- t-ZrO$_{2}$, point defect Al$_\text{Zr}$: r2SCAN with HSE06 band edges (remark: such peaks were too low in GaN; this method missed its lab check on levels) photoluminescence peak energy for radiative recombination of a conduction-band electron with the defect in charge state 0 2.91 eV
- Al(CH3CH(CH2)CH3)(iPr-amd) adsorbed on Al/Co-terminated CoAl(110), iPr-amd: N,N'-diisopropylacetamidinate: rev-vdW-DF2 (remark: this method missed its lab check) formation energy relative to Al(s), CH$_{4}$(g), NH$_{3}$(g) and H$_{2}$(g) 5.99 eV
- amorphous InGaZnO4 (cooled at 270 K/ps), O atom (bonded to 1 Ga and 2 Zn; to 1 In, 1 Ga and 2 Zn without the defect; 2.60 Å from the defect) at an O vacancy holding one H (charge +1; as H on metal; the missing O was bonded to 1 In, 1 Ga and 2 Zn; nearest metals Ga at 1.9 Å, Zn at 2.4 Å, Zn at 2.5 Å, In at 2.8 Å and Ga at 3.3 Å): HSE06 on r2SCAN geometries (remark: such values missed their lab check; a learned potential made the glass) ¹⁷O quadrupolar coupling constant C_Q 2.75 MHz
- gas-phase dissociative electron attachment e⁻ + Ir(acac)(C4H6) → Ir(C4H6) + acac⁻, acac: acetylacetonato, ligand: butadiene: PBE0-D3(BJ)//ωB97X-D3(BJ) (remark: not checked against measurements) thermochemical threshold E$_{th}$(0 K) 2.44 eV
- Al8Mo3 in C2/m, Mo on Al's site, the 4i Al site whose nearest neighbor is Al at 2.68 Å, cell with β = 101°: r2SCAN + dilute-defect thermodynamics (remark: not checked against measurements) low-temperature effective formation energy at exact stoichiometry 2.00 eV
- porous organosilicate glass (SiCOH) with a CH3:Si ratio of 2:3 (Si$_{27}$C$_{18}$O$_{45}$H$_{54}$ model), one Kr atom: PBE0-D3(BJ) on r2SCAN+rVV10 geometries (remark: not checked against measurements; the glass is a bond-switching model) solution energy at the most stable site (relative to the free gas, negative if bound, median of 5 cells) -0.23 eV
- solid ScF$_{3}$ in Pm-3m, etch reaction ScF3(s) + CO(g) → ScF3(CO)(g): RPBE//r2SCAN+rVV10 (remark: only r2SCAN+rVV10 has a lab check's verdict) energy of the overall reaction per atom removed 2.03 eV
- free pair of neutral tin and lanthanum atoms, lowest state found, impact parameter b = 0, vs. E$_{cm}$: scalar-relativistic MP2 (remark: not checked against measurements) distance of closest approach r$_{0}$ at E = 100 eV 1.289 Å, distance of closest approach r$_{0}$ at E = 300 eV 1.009 Å, distance of closest approach r$_{0}$ at E = 1000 eV 0.741 Å, distance of closest approach r$_{0}$ at E = 3000 eV 0.534 Å
- wurtzite GaN, point defect W$_\text{Ga}$, net spin moment: 1 μB for charge +2, 2 μB for charge +1: HISS (remark: from an extrapolated curve; such barriers missed their lab check, and real ones can be far lower) hole capture barrier E$_{b}$ (classical, CCD, initial charge state q = +1) 0.72 eV
- activated complex of the gas-phase reaction in which SiHCl$_{3}$ silylates TiF$_{4}$ to yield Ti(SiCl$_{3}$)F$_{3}$ and HF, singlet-state reaction: ωB97X-D3(BJ) abs(ν$_{imag}$) 775 1/cm, Ti–H bond length (additional bond between the reactants) 1.96 Å, Ti–H Mayer BO (additional inter-reactant bond) 0.17, total Hirshfeld charge of the reactant 1 fragment -0.08 e
- gaseous LiF, name: lithium fluoride: binary-encounter-Bethe (BEB) theory on Hartree-Fock orbitals with an ωB97M-V threshold (remark: not checked against measurements) maximum total electron-impact ionization cross section 2.99 Å², energy of the electron-impact ionisation cross-section maximum 93 eV
- amorphous HfO$_{2}$ with 6.7 OH/nm², inhibitor layer of pentanenitrile (bound by BuCN + H* → C5H10N*), A = 1.19 nm², θ = 0.8 molecules nm⁻²: r2SCAN+rVV10 (remark: one patch of a glass that a learned potential made; this layer may not form) fraction of surface area covered by the molecules' vdW spheres 0.29, largest pinhole diameter 6.9 Å, average adsorbate height above the surface (to the top atom of each molecule) 3.4 Å